Simulation summary

PBEsol run on NbPtGe in No. 186, using the ZrPtGe cell parameters finished: density of electronic states g(E) within roughly 0.2 eV on either side of the Fermi level = 1.077 states/eV per atom, direction-averaged ω_p = 2.769 eV, free-carrier plasma energy in the ab plane = 2.133 eV, c-axis unscreened plasma energy = 3.729 eV, direction-averaged resistivity scaling figure of merit (ρ_0λ) = 14.53 10⁻¹⁶ Ω m², basal-plane resistivity scaling figure of merit (ρ_0λ) = 21.08 10⁻¹⁶ Ω m²